DFT results

With DFT (PBEsol), we obtain for Ca3PbF8 (Pm-3m, #221) (-0.8% biaxial strain parallel to (001)) a strain energy per atom of 0.937 meV atom⁻¹ and an avg. in-plane stress (+ = tension) of -1.329 GPa.
Calculations on BaSrCu3O5 (Amm2) with r2SCAN meta-GGA (remark: without LO-TO splitting) yield a highest phonon wavenumber at q = 0 (without LO–TO splitting) of 601 cm^-1.